First-principles data

BaPbF6 (R-3)
functional: DFT (r2SCAN)
Ba 5p orbital occupancy per atom: 6.0
barycentre of the filled part of the Ba 5p band referenced to the valence band edge E_v: -8.13 eV
Pb 6s orbital occupancy per atom: 0.8
barycentre of the filled part of the Pb 6s band referenced to the valence band edge E_v: -5.60 eV
Pb 6p orbital occupancy per atom: 0.7
barycentre of the filled part of the Pb 6p band referenced to the valence band edge E_v: -2.48 eV

C16H13NO4 (P-1)
functional: r²SCAN+rVV10
C 2p orbital occupancy per atom: 2.8
barycentre of the filled part of the C 2p band referenced to the valence band edge E_v: -4.95 eV
H 1s orbital occupancy per atom: 0.7
barycentre of the filled part of the H 1s band referenced to the valence band edge E_v: -5.67 eV
O 2p orbital occupancy per atom: 4.4
barycentre of the filled part of the O 2p band referenced to the valence band edge E_v: -4.03 eV

BaMnSn2Se4 (Cmcm)
functional: r²SCAN+rVV10
Ba 5p orbital occupancy per atom: 6.0
barycentre of the filled part of the Ba 5p band referenced to the valence band edge E_v: -13.99 eV
Mn 3d orbital occupancy per atom: 5.4
barycentre of the filled part of the Mn 3d band referenced to the valence band edge E_v: -3.90 eV
Sn 5s orbital occupancy per atom: 1.9
barycentre of the filled part of the Sn 5s band referenced to the valence band edge E_v: -6.24 eV

PtSe2Cl2 (C2/m)
functional: r²SCAN+rVV10
Pt 5d orbital occupancy per atom: 8.3
barycentre of the filled part of the Pt 5d band referenced to the valence band edge E_v: -4.04 eV
Se 4p orbital occupancy per atom: 4.0
barycentre of the filled part of the Se 4p band referenced to the valence band edge E_v: -3.72 eV
Cl 3p orbital occupancy per atom: 5.4
barycentre of the filled part of the Cl 3p band referenced to the valence band edge E_v: -2.51 eV

Ti4FeCo5 (P4/mmm)
functional: DFT (r2SCAN)
Ti 3d orbital occupancy per atom: 3.0
titanium 3d band centre (filled states only, Fermi level at zero): -2.41 eV
Fe 3d orbital occupancy per atom: 6.6
iron 3d band centre (filled states only, Fermi level at zero): -3.65 eV
Co 3d orbital occupancy per atom: 7.8
cobalt 3d band centre (filled states only, Fermi level at zero): -2.72 eV

MgSn3 (P63/mmc)
functional: DFT (r2SCAN)
Sn 5s orbital occupancy per atom: 1.7
tin 5s band centre (filled states only, Fermi level at zero): -6.68 eV
Sn 5p orbital occupancy per atom: 2.6
tin 5p band centre (filled states only, Fermi level at zero): -3.30 eV

MgIn5Sn (P4/mmm)
functional: DFT (r2SCAN)
In 5s orbital occupancy per atom: 1.3
indium 5s band centre (filled states only, Fermi level at zero): -4.97 eV
In 5p orbital occupancy per atom: 2.0
indium 5p band centre (filled states only, Fermi level at zero): -3.43 eV
Sn 5s orbital occupancy per atom: 1.5
tin 5s band centre (filled states only, Fermi level at zero): -6.63 eV

PtP2S6 (C2)
functional: r²SCAN+rVV10
Pt 5d orbital occupancy per atom: 8.3
barycentre of the filled part of the Pt 5d band referenced to the valence band edge E_v: -3.93 eV
P 3p orbital occupancy per atom: 2.9
S 3p orbital occupancy per atom: 4.4
barycentre of the filled part of the S 3p band referenced to the valence band edge E_v: -2.84 eV